CaZn2(OH)6·2H2O in #14; DFT (r2SCAN); non-SOC r2SCAN band gap: 4.09 eV
NaTl3Cu4Te2O12 in #12; DFT (r2SCAN); ratio of bulk modulus to shear modulus: 2.40; longitudinal wave velocity: 3.82 km s⁻¹; shear wave velocity: 1.98 km s⁻¹; average sound velocity: 2.21 km s⁻¹; Debye temp.: 273 K; minimum lattice thermal conductivity: 0.74 W m⁻¹ K⁻¹
MgZn3 in #194; DFT (r2SCAN); volume per atom: 15.6 Å³ per atom
Sr3InBi3 in #62; r2SCAN+rVV10; modulus of rigidity: 19.7 GPa; Young's modulus of elasticity: 49.2 GPa; lateral contraction ratio ν: 0.25; crystallographic density Dx: 6.59 g/cc; bulk modulus under hydrostatic loading: 32.4 GPa; universal anisotropy: 0.10
TlLa2NpO8 in #10; DFT (r2SCAN); electron effective mass: 5.20 m_0
MgGaAlSe4 in #82; r2SCAN+rVV10; bulk modulus K: 41 GPa
NpSe2BrCl in #2; r2SCAN+rVV10; E_f: -1.47 eV per atom
RbLaCu2F8 in #97; DFT (r2SCAN); energy above the convex hull: 45 meV per atom; E_coh per atom: 4.53 eV per atom; crystallographic density Dx: 4.50 g/cc
Zr4CoRu3 in #123; DFT (r2SCAN); E_f: -0.61 eV per atom
HfNbCS in P-6m2; DFT (r2SCAN); modulus of rigidity: 125 GPa; Young's modulus of elasticity: 309 GPa; lateral contraction ratio ν: 0.23; crystallographic density Dx: 9.18 g/cc; bulk modulus under hydrostatic loading: 194 GPa; universal anisotropy: 0.06
LiSr2ReN4 in #11; DFT (r2SCAN); average Bader volume per Li atom: 3.3 Å3; average Bader volume per Sr atom: 17.0 Å3; average Bader volume per Re atom: 12.3 Å3; average Bader volume per N atom: 17.4 Å3
YSc3Ni2 in #26; DFT (r2SCAN); average net Bader charge per Y atom: 1.36 e; average net Bader charge per Sc atom: 1.24 e; average net Bader charge per Ni atom: -2.54 e
TlH5P2O8 in #15; hybrid DFT (HSE06); calculated smallest valence-to-conduction band separation at the same k-point: 6.65 eV; calculated Eg (with SOC): 6.23 eV; calculated min. direct gap (incl. SOC): 6.23 eV
RbGd(NH2)4 in #15; DFT (r2SCAN); max. atomic-sphere spin moment ms: 6.89 μB
Zn3B7O13F boracite; r2SCAN+SOC; valence-band spin splitting: 0.00 meV; conduction-electron spin splitting: 0.00 meV
MnPt14Ga in #38; DFT (r2SCAN); volume per atom: 15.3 Å³ per atom